Simulation summary

Ba2TiO4 in P21/c, Ba migration by the vacancy mechanism, charge: 2, path: the easiest that leads in all three directions by r²SCAN on a learned potential's paths -> E<sub>m</sub> (3D) 1.64 eV